r²SCAN run on amorphous tantalum hafnium silicon oxide (Hf/(Ta+Hf+Si) = 0.37, Si/(Ta+Hf+Si) = 0.21) (remark: a learned potential made the glass) finished: static k value = 12.713
r2SCAN+rVV10 run on amorphous Si60N40 at 2.742 g/cm³ (remark: a learned potential made the glass) finished: pressure = -1.0 GPa
r2SCAN+rVV10 run on amorphous HfAlZrON (25.5 at.% Hf, 7.5 at.% Al, 4.5 at.% Zr, 45 at.% O and 17.5 at.% N) (remark: a learned potential made the glass) finished: k_min(300 K) in the Cahill-Pohl model = 0.99 W/(m·K), κ_min (Cahill-Pohl, high-T limit) = 1.1 W/(m·K), longitudinal sound speed cL = 5.31 km/s, transverse elastic wave velocity = 2.73 km/s
HSE06 run on Si0.79Mg0.11Ti0.1Ox glass (remark: a learned potential made the glass) finished: calculated Eg including tail states = 4.431 eV
r2SCAN+rVV10 run on amorphous SiCaYON (26.3 at.% Si, 8.4 at.% Ca, 5.2 at.% Y, 42.7 at.% O and 17.4 at.% N) (remark: a learned potential made the glass; this method failed its lab check; its conductivities tend to be low) finished: κAF(300 K) = 0.877 W/(m·K), thermal diffusivity κ/(ρc) at 300 K = 0.430 mm²/s
r²SCAN run on amorphous Fe-B-Co-P (26 at.% B, 12 at.% Co and 11 at.% P, balance Fe) (remark: a learned potential made the glass) finished: vibrational specific heat (harmonic, T = 100 K) = 0.232 kJ/(kg K), vibrational specific heat (harmonic, T = 150 K) = 0.341 kJ/(kg K), vibrational specific heat (harmonic, T = 200 K) = 0.412 kJ/(kg K), vibrational specific heat (harmonic, T = 250 K) = 0.459 kJ/(kg K), vibrational specific heat (harmonic, T = 300 K) = 0.492 kJ/(kg K), vibrational specific heat (harmonic, T = 400 K) = 0.530 kJ/(kg K)
r2SCAN+rVV10 run on amorphous tantalum bismuth hafnium titanium oxide (Bi/(Ta+Bi+Hf+Ti) = 0.19, Hf/(Ta+Bi+Hf+Ti) = 0.18, Ti/(Ta+Bi+Hf+Ti) = 0.16) (remark: a learned potential made the glass) finished: volumetric mass density = 7.70 g/cm3
r²SCAN run on amorphous Al2O3, holes trapped by the film itself, arithmetic mean over sites (remark: the same calculation in HSE06 failed its lab check; a learned potential made the glass) finished: (2+/+) CTL above the VBM = -0.82 eV, (+/0) CTL above the VBM = -0.13 eV, (2+/0) CTL above the VBM = -0.48 eV
r²SCAN run on amorphous Zr-Ni-Cu-Si (21 at.% Ni, 17 at.% Cu and 8 at.% Si, balance Zr) (remark: a learned potential made the glass) finished: volumetric mass density = 7.00 g/cm3
r2SCAN+rVV10 run on amorphous Te-S-Ge (34 at.% S and 21 at.% Ge, balance Te) (remark: a learned potential made the glass) finished: mass per unit volume = 4.402 g/cm3, Young's modulus = 19.204 GPa, mean number of nearest neighbours = 2.487, average bond length = 2.474 Å, formation energy E_f = -0.097 eV/atom
r2SCAN with HSE06's shift run on amorphous Te-Si-Sb (13 at.% Si and 7 at.% Sb, balance Te) (remark: a learned potential made the glass) finished: n at 1550 nm = 4.272
HSE06 run on amorphous GeO2, Ru dopant on a Ge site, arithmetic mean over sites (remark: this method missed its lab check; a learned potential made the glass) finished: Et − EV, vertical transition +2 → +1 = 1.99 eV, energy separation from the vertical +2 → +1 level up to the conduction band edge = 3.24 eV, Et − EV, vertical transition +1 → 0 = 3.47 eV, energy separation from the vertical +1 → 0 level up to the conduction band edge = 1.75 eV, Et − EV, vertical transition 0 → +1 = 1.05 eV, energy separation from the vertical 0 → +1 level up to the conduction band edge = 4.17 eV